Within r²SCAN+D3(BJ), ordered Hf$_{0.8}$Zr$_{0.2}$Se$_2$ (C2/m, monoclinic) is found to have a mean atomic volume of 25.2 Å^3/atom.
The (111) face of vacancy-ordered double perovskite rubidium hexachlorostannate(IV) (Fm$\bar{3}$m, cubic) (17.5 Å film) was studied in rSCAN, where its electron affinity (EA) equals 4.13 eV.